| Crystal | System | Functional | Remark | ¹⁷O quadrupole coupling constant (C_Q) [MHz] | η (EFG) |
|---|---|---|---|---|---|
| In-Zn-O in the amorphous phase (In:Zn at. ratio 1:3) | O atom (bonded to 4 Zn at 1.93 to 2.03 Å), defect-free, quenched sample 6 | DFT (r2SCAN) | such values missed their lab check; a learned potential made the glass | -1.99 | 0.28 |